DFT results

## Ti₃In/amorphous SiO₂ gate stack
r2SCAN meta-GGA results
remark: a learned potential made the glass
effective work function: 3.985 eV
work function of the parted electrode: 3.858 eV

## crystalline HfNb on amorphous HfO2 with 4.5 O/nm² between them
r2SCAN meta-GGA results
remark: a learned potential made the glass; this method failed its lab check
effective work function: 3.580 eV

## crystalline MoV on amorphous HfO2 with 2 O/nm² between them
r2SCAN meta-GGA results
remark: a learned potential made the glass; this method failed its lab check
effective work function: 4.047 eV

## Lu₃Si/amorphous HfO₂ gate stack
r2SCAN meta-GGA results
remark: a learned potential made the glass; this method failed a lab check: effective work function on HfO₂
effective work function: 3.314 eV

## CoTl/amorphous Al₂O₃ gate stack
r2SCAN meta-GGA results
remark: a learned potential made the glass; this method failed a lab check: effective work function on HfO₂
effective work function: 3.889 eV

## crystalline Ru3Ir on amorphous Al2O3 with 4.5 O/nm² between them
r2SCAN meta-GGA results
remark: a learned potential made the glass; this method failed its lab check
effective work function: 5.784 eV

## Hf3Ba on amorphous Al2O3
r2SCAN meta-GGA results
remark: a learned potential made the glass; this method failed a lab check: effective work function on HfO₂
effective work function: 3.325 eV

## Nb₃Ta/amorphous ZrO₂ gate stack
r2SCAN meta-GGA results
remark: a learned potential made the glass; this method failed a lab check: effective work function on HfO₂
effective work function: 3.926 eV

## crystalline YZrN₂/amorphous Al₂O₃ gate stack, with 4.5 O/nm² at the interface
r2SCAN meta-GGA results
remark: a learned potential made the glass; this method failed its lab check
effective work function: 4.458 eV

## crystalline AgIr on amorphous HfSiO4 with 2 O/nm² between them
r2SCAN meta-GGA results
remark: a learned potential made the glass; this method failed its lab check
effective work function: 5.637 eV

## OsW/amorphous HfO₂ gate stack
r2SCAN meta-GGA results
remark: a learned potential made the glass; this method failed a lab check: effective work function on HfO₂
effective work function: 4.207 eV

## Ag₃W/amorphous ZrO₂ gate stack
r2SCAN meta-GGA results
remark: a learned potential made the glass; this method failed a lab check: effective work function on HfO₂
effective work function: 3.988 eV